With r²SCAN, we obtain for monoclinic Y6ScZn2 (space group C2/m) a resistivity times mean free path along worst axis of 39.6 ×10⁻¹⁶ Ω m² and a spin polarisation of current of 6 %.

With r²SCAN, we obtain for hexagonal Ce7Ni3 (space group P6_3mc) a resistivity times mean free path along worst axis of 38.3 ×10⁻¹⁶ Ω m².

Calculations on Sr3ZnSn2 (space group Pnma) with r²SCAN yield a resistivity times mean free path along worst axis of 266 ×10⁻¹⁶ Ω m².

Calculations on tetragonal MgHf2CoIr2Al2 (space group P-4m2) with r²SCAN yield a resistivity times mean free path along worst axis of 29.7 ×10⁻¹⁶ Ω m².

With r²SCAN, we obtain for hexagonal Zr6IrSn2 (space group P-62m) a resistivity times mean free path along worst axis of 29.4 ×10⁻¹⁶ Ω m².

With r²SCAN, we obtain for tetragonal LaNi2Ge2 (space group I4/mmm) a resistivity times mean free path along worst axis of 12.2 ×10⁻¹⁶ Ω m².

With r²SCAN, we obtain for hexagonal MnPd5Sn3 (space group P6_3/mcm) a resistivity times mean free path along worst axis of 23.2 ×10⁻¹⁶ Ω m² and a spin polarisation of current of 27 %.

With r²SCAN, we obtain for orthorhombic MgNiGe3 (space group Cmmm) a resistivity times mean free path along worst axis of 51.2 ×10⁻¹⁶ Ω m².

Calculations on Y3PtSe2 (space group Fddd) with r²SCAN yield a resistivity times mean free path along worst axis of 47.9 ×10⁻¹⁶ Ω m².

Calculations on tetragonal ZnGa4 (space group P-42_1c) with r²SCAN yield a resistivity times mean free path along worst axis of 14.9 ×10⁻¹⁶ Ω m².

Calculations on tetragonal FeNiPtCu (space group I-4m2) with r²SCAN yield a resistivity times mean free path along worst axis of 11.8 ×10⁻¹⁶ Ω m² and a spin polarisation of current of 44 %.

With r²SCAN, we obtain for tetragonal NbNi5Zn4 (space group P4/mmm) a resistivity times mean free path along worst axis of 11.2 ×10⁻¹⁶ Ω m².

Calculations on trigonal Ni2SnTe3 (space group P-3m1) with r2SCAN+rVV10 yield a resistivity times mean free path along worst axis of 22.0 ×10⁻¹⁶ Ω m².

With r²SCAN, we obtain for orthorhombic Zr2Zn3Al (space group Pmm2) a resistivity times mean free path along worst axis of 22.3 ×10⁻¹⁶ Ω m².

Calculations on URh2Ge2 (space group I4/mmm) with r²SCAN yield a resistivity times mean free path along worst axis of 20.2 ×10⁻¹⁶ Ω m².

With r²SCAN, we obtain for YPtSi (space group Pnma) a resistivity times mean free path along worst axis of 24.9 ×10⁻¹⁶ Ω m².

Calculations on tetragonal ZrFeRu2C (space group P4/mmm) with r²SCAN yield a resistivity times mean free path along worst axis of 28.4 ×10⁻¹⁶ Ω m².

With r²SCAN, we obtain for hexagonal YNiCu4 (space group P-6m2) a resistivity times mean free path along worst axis of 14.9 ×10⁻¹⁶ Ω m².

Calculations on hexagonal CaMgNi (space group P-62m) with r²SCAN yield a resistivity times mean free path along worst axis of 19.6 ×10⁻¹⁶ Ω m².

With r²SCAN, we obtain for orthorhombic Cr3Mn5 (space group Cmmm) a resistivity times mean free path along worst axis of 12.9 ×10⁻¹⁶ Ω m² and a spin polarisation of current of 82 %.

Calculations on orthorhombic CaPd2Ge (space group Pnma) with r²SCAN yield a resistivity times mean free path along worst axis of 23.8 ×10⁻¹⁶ Ω m².

With r²SCAN, we obtain for tetragonal Y3Ir2Ga (space group P4/mmm) a resistivity times mean free path along worst axis of 19.8 ×10⁻¹⁶ Ω m².

With r²SCAN, we obtain for orthorhombic YRuZn (space group Imma) a resistivity times mean free path along worst axis of 14.0 ×10⁻¹⁶ Ω m² and a spin polarisation of current of -18 %.

With r²SCAN, we obtain for orthorhombic Sr3Ag4In4 (space group Immm) a resistivity times mean free path along worst axis of 26.1 ×10⁻¹⁶ Ω m².